transition-state theory on r2SCAN+rVV10 run on TiN (100), bare, RuO4 adsorbed on a full inhibitor layer of ethanol (bound by EtOH → C2H5O* + ½ H2; 6.7 per nm²), less one molecule per cell,, lateral cell area 1.78 nm², under 10 Pa of gas (remark: not checked against measurements; with estimated vibrations) finished: log10(equilibrium coverage) of the molecularly adsorbed species at 250 °C, as a fraction of sites and with reactions neglected = 0.0
transition-state theory on r2SCAN+rVV10 run on O-precovered Mo(110) (θ = 0.5 ML, threefold hollows, 2×1 structure), reaction Ru(dmbd)(CO)3 → Ru(dmbd)(CO)2* + CO* (Ru(dmbd)(CO)3 = tricarbonyl(2,3-dimethylbutadiene)ruthenium), lateral cell area 1.12 nm², under 10 Pa of gas (remark: this method missed its lab check on sticking probabilities; includes a rearrangement of the surface; the product can fall back, so it assumes a further step that takes 1 s; the product is barely a minimum) finished: log₁₀ of the net reaction rate per surface site (s⁻¹) at 150 °C, side reactions ignored = -2.1, log₁₀ of the net reaction rate per surface site (s⁻¹) at 250 °C, side reactions ignored = -1.5, log₁₀ of the net reaction rate per surface site (s⁻¹) at 350 °C, side reactions ignored = -1.2, log₁₀ of the net reaction rate per surface site (s⁻¹) at 450 °C, side reactions ignored = -1.8